When Co4GeAs3 in Pm is calculated with DFT-r2SCAN, the mean net atomic charge of Co from Bader analysis is 0.09 e, the mean net atomic charge of Ge from Bader analysis is 0.17 e and the mean net atomic charge of As from Bader analysis is -0.18 e.
When Co₂Ni in No. 62 is calculated with DFT-r2SCAN, the compression modulus is 218 GPa.
When Na₃H₅Se₄O₁₆ in No. 2 is calculated with DFT-r2SCAN, the energy above the convex hull is 1 meV per atom, the cohesive energy is 3.57 eV atom⁻¹ and the theoretical density is 3.07 g cm⁻³.
We ran DFT-r2SCAN on BaPtGa₃ in No. 107 and found that its real part of the dielectric function at 633 nm is -13 and its imaginary dielectric function ε2(633 nm) is 16.
When Y10PdAl3 in P63/mmc is calculated with DFT-r2SCAN, the Y–Pd nearest-neighbor distance is 2.82 Å and the Y–Al nearest-neighbor distance is 3.09 Å.
We ran DFT-r2SCAN on Y₂Ag₅Zn₁₂ in No. 166 and found that its hyperbolic bandwidth is 0.00 eV and its avg. Im ε_inter for λ from 800 to 2500 nm is 61.
When CrRh₆Zn₅ in No. 65 is calculated with DFT-r2SCAN (remark: metallic, and in good metals electrons carry most of the heat), the Pugh's ductility index (B/G) is 2.35, the speed of sound (longitudinal) is 5.47 km s⁻¹, the shear sound velocity is 2.85 km s⁻¹, the Debye velocity is 3.19 km s⁻¹, the Debye characteristic temperature is 401 K and the minimum lattice thermal conductivity κ_min is 1.1 W m-1 K-1.
We ran DFT-HSE06 on Rb3Ce2PuSe6 in C2/m and found that its computed smallest valence-to-conduction band separation at the same k-point is 2.79 eV.
We ran r²SCAN+rVV10 shifted to the HSE06 gap on KNaTl₂Br₈ in No. 82 and found that its computed onset energy in excess of the band gap Eg is 0.03 eV, its direct absorption edge (α = 10 μm⁻¹) is 3.20 eV, its direct absorption coefficient at 589 nm is 0.00 per μm and its ideal solar conversion efficiency of a 0.5 micron thick PV cell without phonon-assisted absorption is 11.2 %.
When ScHfPt4In2 in P-6m2 is calculated with DFT-r2SCAN, the N(EF) with SOC is 0.56 per eV per atom.
When Sc2AgZn3 in Fmmm is calculated with DFT-r2SCAN, the real part of the dielectric function at 633 nm is -7.9 and the imaginary dielectric function ε2(633 nm) is 12.
When Ag₂HgRhF₈ in No. 10 is calculated with DFT-HSE06, the size of the largest magnetic moment inside any rhodium atomic sphere is 0.48 μB.